Simulation summary

## cubic AlRu [Pm-3m], Mo in solid solution, rich conditions defined by equilibrium with the elemental solids or by vacancy formation energies falling to zero, other intermetallic or compound phases disregarded
RPBE on r2SCAN geometries results
remark: the same calculation in r2SCAN missed its lab check; this route is in doubt
equilibrium activation energy Q for diffusion via Ru vacancies in the Ru-rich limit, measured from its lowest-energy site: 5.45 eV
activation energy for Al-vacancy-mediated diffusion at equilibrium under Ru-rich conditions, referenced to the most stable site: 5.97 eV
activation energy for Ru-vacancy-mediated diffusion at equilibrium under Al-rich conditions, referenced to the most stable site: 2.38 eV
equilibrium activation energy Q for diffusion via Al vacancies in the Al-rich limit, measured from its lowest-energy site: 7.97 eV

## cubic TiRu [Pm-3m], W in solid solution, rich conditions defined by equilibrium with the elemental solids or by vacancy formation energies falling to zero, other intermetallic or compound phases disregarded
r2SCAN results
remark: this method missed its lab check; this route is in doubt
equilibrium activation energy Q for diffusion via Ru vacancies in the Ru-rich limit, measured from its lowest-energy site: 8.53 eV
activation energy for Ru-vacancy-mediated diffusion at equilibrium under Ti-rich conditions, referenced to the most stable site: 5.50 eV